{"formula": "monoclinic LaCuI", "sg": "C2/m, no. 12", "case": "orbitals: Cu I La", "xc": "r2SCAN+rVV10", "Cu s fraction of N(E_F) for the isolated layer [%]": 2, "Cu-d fraction of N(E_F) for the isolated layer [%]": 4, "I s fraction of N(E_F) for the isolated layer [%]": 0.00, "I p contribution to the monolayer DOS at the Fermi level [%]": 4, "La s fraction of N(E_F) for the isolated layer [%]": 4, "La-d fraction of N(E_F) for the isolated layer [%]": 65}